crystal, case, functional, remark, migration barrier into a neighboring Ru vacancy [eV]
Si on Ru's site in amorphous Ru72B28, mean over sites, PBEsol on r²SCAN geometries, not checked against measurements; a learned potential made the glass; some hops end in hardly any well; other atoms move most in some hops; sites were chosen for an easy hop of the host's atom, 0.81
Zn_Ru in a-Ru₅₀Zr₅₀, mean over sites, RPBE on r²SCAN geometries, not checked against measurements; a learned potential made the glass; sites were chosen for an easy hop of the host's atom, 0.90
Hf_Ru in a-Ru₇₀Ta₃₀, mean over sites, DFT (r2SCAN), not checked against measurements; a learned potential made the glass; only 2 sites gave a value; sites were chosen for an easy hop of the host's atom, 0.29